Calculated properties

compound  space group  theory  remark  alloy formation enthalpy from the R3m parent compounds Pb4CdS2Se3 and Pb4CdTe2Se3 [meV per atom]
ordered Pb4CdTe0.5S1.5Se3  Pm  GAM  doubtful: it includes the strain energy of another functional's geometry  12.03